- Cu₂ScCrO₄ (space group P-3m1): r²SCAN+U shifted to the HSE06 gap n(E ⊥ c) at 589 nm 2.48, index of refraction along c at a wavelength of 589 nm 2.25
- LiRhIn₂ (space group Fm-3m): DFT (r2SCAN) unscreened Drude plasma energy 7.14 eV, lowest-energy plasmon 11.94 eV, plasmonic quality factor −ε1/ε2 at 633 nm 0.05, fraction of incident sunlight absorbed by an opaque specimen 34 %, visible light transmission (VLT) through a 10 nm film 40 %, interband ε2 averaged over 800–2500 nm 9.2
- Ba₄BiP₂ (space group I-42d): r²SCAN+rVV10 average Bader volume per Ba atom 29.2 Å3, average Bader volume per Bi atom 51.8 Å3, average Bader volume per P atom 41.5 Å3
- TaNb₄Mo₅ (space group P4/mmm): DFT (r2SCAN) bulk modulus B 231 GPa
- RhGeO₄ (space group I4₁md): DFT (r2SCAN) rigidity modulus 124 GPa, E-modulus 320 GPa, ν 0.29, calculated density 6.71 g/cm^3, K 256 GPa, A^U 2.0
- PdPtBi (space group C2/m): DFT (r2SCAN) unscreened plasma frequency 4.77 eV, rms band velocity at the Fermi level 6.35 ×10⁵ m/s, resistivity–mean free path product (ρλ) 14.4 ×10⁻¹⁶ Ω m², ħω_p,min 3.85 eV, ħω_p (max) 5.40 eV, resistivity–mean free path product along the best axis 11.5 ×10⁻¹⁶ Ω m²
- Sr₃CrN₄ (space group Pbca): DFT (r2SCAN) electric field gradient (EFG) Vzz at chromium nuclei -1.20 ×10²¹ V/m², Cr-site field-gradient asymmetry parameter 0.69, Cr quadrupolar coupling constant CQ (absolute value) 4.34 MHz, highest NQR transition frequency for Cr 2.34 MHz
- Na₄PuO₄(OH)₃·2H₂O (space group P-1): DFT (r2SCAN) effective density of states in the valence band at 300 K 2.1e+21 cm⁻³, energy separation to the next valence band of the same spin 0.00 eV, absolute VBM↑–VBM↓ separation 0.04 eV
- ZnInGaTe₂Se₂ (space group P1): r²SCAN+rVV10 shifted to the HSE06 gap computed absorption onset relative to the band gap 0.10 eV, absorption threshold for vertical transitions at α = 10 μm⁻¹ 2.74 eV, direct optical absorption coefficient α at λ = 589 nm 1.7 per μm, ideal solar cell efficiency η (thickness L = 0.5 μm, direct absorption) 21.1 %
- Mn3Te2Se2 (space group C2/m): DFT (r2SCAN) computed bandgap 0.00 eV
- La3CuAg2 (space group Cmmm): DFT (r2SCAN) unscreened Drude plasma energy 4.36 eV, minimum principal-axis bare plasma energy ħω_p,min 4.04 eV, lowest-energy plasmon 10.89 eV, plasmonic quality factor −ε1/ε2 at 633 nm 0.29, fraction of incident sunlight absorbed by an opaque specimen 40 %, visible light transmission (VLT) through a 10 nm film 32 %
- TlCuPaSe₃ (space group Cmcm): r²SCAN+rVV10 shifted to the HSE06 gap a-axis refractive index at 589 nm 2.92, RI at 589 nm (along b) 2.68, index of refraction along c at a wavelength of 589 nm 2.90